{"compound": "rhombohedral Mg₃Hf₂(11-20) slab", "space_group": "R-3m", "system": "d_slab = 9.5 Å", "method": "PBEsol", "surface energy per unit area [J m-2]": 1.33}
{"compound": "trigonal V₂Ru(11-20) slab", "space_group": "P-3m1", "system": "d_slab = 8.4 Å", "method": "OFR2", "remark": "doubtful: it includes the strain energy of another functional's geometry", "surface energy per unit area [J m-2]": 2.99}
{"compound": "La2Ru2Ir2As3P", "space_group": "C2", "method": "r²SCAN+SOC", "formation enthalpy [eV per atom]": -0.92}
{"compound": "monoclinic ordered ZnS₀.₂₅Se₀.₇₅", "space_group": "Cm", "system": "neutral sulfur-on-selenium antisite (site 2 of 3), 32-site supercell, all Δμ = 0 relative to the elemental phases", "method": "HSE06", "E_f [eV]": -0.18}
{"compound": "Cu3AsS4", "space_group": "P-43m", "system": "Ag substituting for As, 1 in 4", "method": "PBEsol", "energy of substitution [eV]": 0.63}
{"compound": "monoclinic Hg₃Zn₃Se₂S₂Te₂", "space_group": "Cm", "method": "HSE06", "mean atomic volume [Å³ per atom]": 27.0}
{"compound": "monoclinic Ti₅O", "space_group": "C2/c", "system": "neutral titanium vacancy defect (site 1 of 3), in the titanium-rich limit, using a cell of 36 atoms", "method": "r2SCAN", "E_f [eV]": 2.81}
{"compound": "TiTaW", "space_group": "P3m1", "method": "r²SCAN+D3(BJ)", "formation enthalpy [eV per atom]": -0.04}
{"compound": "orthorhombic HfZr₅C₂P₂", "space_group": "Amm2", "method": "r2SCAN", "formation enthalpy [eV per atom]": -1.20}
{"compound": "orthorhombic BaSc₂ZrO₆", "space_group": "Pmn2₁", "system": "lanthanum-on-barium substitution, sublattice concentration 1/4", "method": "PBEsol", "energy of substitution [eV]": 0.20}
{"compound": "trigonal TiWCN", "space_group": "P3", "system": "neutral tungsten vacancy defect (next to 3 C and 3 N), supercell size: 36 atoms", "method": "r2SCAN", "remark": "doubtful: the cells may differ in a second way, such as a distortion that only some of them made, so their differences needn't come from the stated change", "N(E) within ~0.4 eV of E_F [states/eV per atom]": 0.375}
{"compound": "IrPdSi2", "space_group": "Pmc21", "method": "PET-MAD-S 1.6 (machine-learned potential)", "mean atomic volume [Å³ per atom]": 14.5}
{"compound": "rhombohedral Sn₂Ge₃SeTe₄(11-20) slab", "space_group": "R3m", "system": "d_slab = 8.7 Å", "method": "r²SCAN+rVV10", "calculated smallest direct gap [eV]": 0.978}
{"compound": "La2AlSi", "space_group": "Pmc21", "system": "(010) surface, 18.2 Å film", "method": "r2SCAN", "surface energy per unit area [J m-2]": 1.14}
{"compound": "tetragonal Ga₂Al₃N₄P", "space_group": "I-4m2", "method": "SevenNet-l3i5 (machine-learned potential)", "remark": "doubtful: it relaxed to a cell whose proportions differ from the given one's by over 8%", "bulk modulus B [GPa]": 144}
{"compound": "cubic KBaSb", "space_group": "F-43m", "method": "PBEsol", "mean atomic volume [Å³ per atom]": 44.8}